DFT results

cubic ordered Cd0.75Zn0.25Te [P-43m]
functional: r2SCAN+rVV10 with HSE06 band edges
p-type pinning energy E_pin(p) − E_VBM: -0.34 eV
n-type Fermi-level limit below the conduction band edge: -0.09 eV

MgCdSe2 [R3m], Dy on Cd's site
functional: r2SCAN+rVV10 with HSE06 band edges
remark: 4f levels left out
trap level Et − Ev (1+/0): 2.27 eV
donor ionization energy (1+/0): 0.04 eV

rhombohedral PbSnTe2 [R-3m], (0001) facet, terminated by half a plane of Sn over Te, from the bulk band edges
functional: r2SCAN+rVV10
ionization potential: 4.30 eV

CrWN2 [Amm2], (001) surface, ending in 2 N over Cr
functional: r²SCAN
electron work function: 4.52 eV

cubic AlTi7N8 [Fm-3m], dilute substitutional O impurity at the N site
functional: r²SCAN
solution enthalpy at the solid solubility limit: 0.68 eV
volume change of the host lattice: 0.8 Å³ per solute atom

gamma-trisilicon tetranitride, N vacancy defect
functional: r2SCAN with HSE06 band edges
acceptor ionization energy (0/1-): 4.66 eV
trap depth Ec − Et (0/1-): 0.09 eV

triclinic Y2SiO4(CO3) [P-1], (0 1 0) facet, terminated by O (out of OC) over C (out of OC) and O, from the bulk band edges
functional: r²SCAN
ionization potential: 7.93 eV

monoclinic ZnBe2Se3 [Cc], Se self-interstitial, in the growth environment that most promotes this defect
functional: r2SCAN with HSE06 band edges
remark: further charges may be stable
formation energy with the Fermi level at midgap: 3.42 eV

BN0.969As0.031 [F-43m], chemically disordered alloy
functional: HSE
calculated energy gap: 4.93 eV

monoclinic BaPd2Se4 [P21/m], (2 0 1) facet, terminated by 3 Se over BaPdSe, from the bulk band edges
functional: r2SCAN+rVV10
E_vac − E_CBM: 4.62 eV

orthorhombic LaMg2NbN4 [Pmn21], (0 1 0) facet, terminated by Mg2N2 over N, from the bulk band edges
functional: r²SCAN
E_vac − E_CBM: 2.02 eV

monoclinic terbium orthotantalate [C2/c], substitutional Ti impurity at the Ta site
functional: r2SCAN with HSE06 band edges
remark: further charges may be stable; 4f levels left out
acceptor ionization energy (0/1-): 1.12 eV
trap depth Ec − Et (0/1-): 4.59 eV
trap level Et − Ev (1-/2-): 5.20 eV
trap depth Ec − Et (1-/2-): 0.51 eV

kesterite Cu2BeSnSe4, substitutional vanadium impurity at the Sn site
functional: r2SCAN with HSE06 band edges
unpaired-spin count for q = +1: 0.00
unpaired-spin count for q = 0: 1
unpaired-spin count for q = -1: 2

orthorhombic C4H6MnO6 [P212121], (0 0 1) facet, terminated by H (out of H3O2) over H2O2 (out of H3O2) and MnO
functional: r2SCAN+U+rVV10
calculated band gap energy at the crystal face: 3.82 eV

rhombohedral La2ZnSnO6 [R-3], (11-20) facet, terminated by 2 O over O, from the bulk band edges
functional: HSE
ionization potential: 6.85 eV

cubic Ca3PI3 [I4132], (1 0 0) facet, terminated by Ca over CaPI3, from the bulk band edges
functional: r2SCAN+rVV10
ionization potential: 5.06 eV

rhombohedral Y8SiSe4S3 [R-3m], (10-11) facet, terminated by 2 Y over Se2S2 and, on the other side, terminated by 2 Y over SiSe2S
functional: r²SCAN
surface energy γ̄ (mean of top and bottom surfaces): 1.37 J/m2
isotropic part of the mean tensile surface stress: 0.4 N/m

Bi3TaO7 [C2221], (001) surface, ending in Bi2O3 over O, from the bulk band edges
functional: HSE
E_vac − E_CBM: 1.80 eV

monoclinic lanthanum orthoborate, (1 1 -1) facet, terminated by O over O and O
functional: r²SCAN
occupied surface-state level above the bulk VBM: 0.21 eV
azimuthally averaged tensile surface stress: 1.4 N/m

tetragonal trisilver phosphate [I-42m], (1 1 2) facet, terminated by O over Ag3P, from the bulk band edges
functional: r²SCAN
ionization potential: 6.44 eV

GdTi0.625Ga0.375O3 [Pnma], chemically disordered alloy
functional: r2SCAN+U
heat of mixing: 4.2 meV/atom
mixing enthalpy interaction parameter: 0.090 eV per shared site
total spin moment per atom: 1.28 μB/atom
mass density: 7.46 g/cc
volume expansion relative to Vegard's rule: 0.2 %

tetragonal CuHg2GaS4 [I-4], Cu vacancy defect, in the growth environment that most promotes this defect
functional: r2SCAN with HSE06 band edges
defect formation energy of the +1 charge state for EF at the valence band edge: 0.97 eV
defect formation energy of the 0 charge state for EF at the valence band edge: 0.77 eV
defect formation energy of the -1 charge state for EF at the valence band edge: 0.79 eV

Ba3Co(CN)3 [P63/m], (10-10) surface, ending in N over Ba, from the bulk band edges
functional: HSE
E_vac − E_CBM: 0.82 eV

tetragonal Rb3MnH5 [I4/mcm], (1 0 0) facet, terminated by Rb over 2 H, from the bulk band edges
functional: HSE
ionization potential: 2.71 eV